Simulation summary

crystal	symmetry	method	result
CoIr$_2$Al$_4$	R$\bar{3}$m	DFT-r2SCAN	nearest-neighbour Ir–Al distance 2.49 angstrom; nearest-neighbour Co–Al distance 2.57 angstrom
ScAuIn	P$\bar{6}$2m	DFT-r2SCAN	nearest-neighbour Au–In distance 2.78 angstrom; nearest-neighbour Sc–Au distance 2.97 angstrom